Computed values

CuAu-ordered GaAlAs2 in P-4m2, #115, under 2 GPa by r2SCAN meta-GGA → lattice constant a 3.980 Å, lattice constant c 5.617 Å, density 4.601 g/cm³, mean distance to the nearest neighbour 2.434 Å, shortest distance from Al to its first shell of neighbours 2.433 Å, longest distance from Al to its first shell of neighbours 2.433 Å
Sn4Si3C in P3m1, #156, +2.25% equibiaxial strain in (0001), other strain components zero by GFN1-xTB (tight binding) → energy relative to the unstrained cell 10.39 meV/atom, mean in-plane stress, positive in tension 3.126 GPa